- cubic Ti₂Co (space group Fd3̄m, cubic), bismuth at the titanium position (6-fold site), substituted fraction x = 1/16: hybrid DFT (HSE06) ΔE_sub 0.51 eV
- tetragonal CoPt₃Ni₂Si₆ (space group P4mm, tetragonal), iron at the nickel position (site 1 of 2), substituted fraction x = 1/8: SCAN+rVV10 (remark: doubtful: it includes the strain energy of another functional's geometry) ΔE_sub 0.49 eV
- MgBi2O6 (space group P42/mnm), Co substituting for Bi, 1 in 8: DFT (r2SCAN) theoretical energy gap between occupied and unoccupied states 0.158 eV
- (001) tetragonal CaCo₄Sn₆ surface (space group I4̄2m, tetragonal), 13.9 Å thin film: PET-OMat-S (machine-learned potential) surface energy per unit area 0.86 J/m²